Simulation summary

According to r2SCAN meta-GGA, Mg2RhPd in Fm-3m has a minimum Mg–Pd interatomic distance of 2.70 Å and a minimum Mg–Rh interatomic distance of 2.70 Å.

At the r2SCAN meta-GGA level, Er2Fe17C3 in R-3m shows a second-order elastic constant C11 of 256 GPa, a second-order elastic constant C12 of 95.2 GPa, a second-order elastic constant C13 of 98.0 GPa, a second-order elastic constant C33 of 309 GPa, a second-order elastic constant C44 of 77.9 GPa and a second-order elastic constant C14 of -0.6 GPa.

According to r2SCAN+rVV10, C8H12CuN6O4 in P-1 has a minimum C–H interatomic distance of 1.07 Å, a minimum O–N interatomic distance of 1.23 Å, a minimum C–N interatomic distance of 1.33 Å and a minimum Cu–N interatomic distance of 1.96 Å.

According to r2SCAN meta-GGA, MoPt6Cu in P4/mmm has a calculated fundamental gap including spin–orbit effects of 0.00 eV.